| compound | symmetry | system | functional | remark | result |
|---|---|---|---|---|---|
| ordered CdSn0.5Si0.5O3 | Fm-3m | - | MACE-MPA-0 (machine-learned potential) | without LO-TO splitting | highest phonon wavenumber at q = 0 (without LO–TO splitting) 876 cm⁻¹ |
| Ga3Al4P2As5 | Cm | (010)-plane biaxial strain: -3% | PBEsol | - | mh* (harmonic average over directions) 0.233 mₑ; strain energy 20.18 meV atom⁻¹; average in-plane normal stress (+ tensile, − compressive) -4.892 GPa |